1. Mg63Zn8GeN48 (P3, No. 143), share: 18: PBE0 with 18% exact exchange Eg (PBE0, α = 18%) 1.18 eV